DFT results

Q: What does r2SCAN+U give for Mg2MnNb2O8 in C2/c?
A: The shear modulus of elasticity is 64 GPa and the Young modulus is 166 GPa.

Q: What does the Boltzmann equation for a metal (r2SCAN, scaled by Ziman's formula, with PBEsol's spin-orbit correction) give for Sc3As2Te in P-3m1 (spin-orbit: if heavy)?
A: The ρph(77 K) from Ziman's formula (r2SCAN, with any SOC correction) is 2.24 μΩ-cm.